Co2Pt2Ni3 [R-3m], (11-20) surface, 6.5 Å film / r²SCAN / density of states within about 0.2 eV of the Fermi level 0.930 states/eV per atom / spin polarisation near the Fermi level -67.77 % / largest spin moment on one atom 2.165 μB
(111) β-cobalt surface, 18.0 Å thick / LDA / density of states within about 0.2 eV of the Fermi level 1.109 states/eV per atom / spin polarisation near the Fermi level -67.72 % / largest spin moment on one atom 1.684 μB / orbital moment of the most magnetic element 0.084 μB
(101) Au3Ca2Sr surface [P4/mmm], 6.9 Å thick / HSE / density of states within about 0.2 eV of the Fermi level 0.395 states/eV per atom
(001) Nb2Ta8Zr surface [C2/m], 21.4 Å thick / MVS / density of states within about 0.2 eV of the Fermi level 1.178 states/eV per atom
(100) AgMgBaGe2 surface [I-4m2], 4.5 Å thick / GGA-PBEsol (remark: doubtful) / density of states within about 0.2 eV of the Fermi level 0.444 states/eV per atom
(100) Ag2Au2La surface [I4/mmm], 8.0 Å thick / EV93 (remark: doubtful) / density of states within about 0.2 eV of the Fermi level 0.486 states/eV per atom
(11-20) Mo4NbTa2Ti surface [R-3m], 11.3 Å thick / r²SCAN / density of states within about 0.2 eV of the Fermi level 0.881 states/eV per atom
(110) Pd5ZrSc4 surface [P4/mmm], 9.1 Å thick / mTASK / density of states within about 0.2 eV of the Fermi level 0.590 states/eV per atom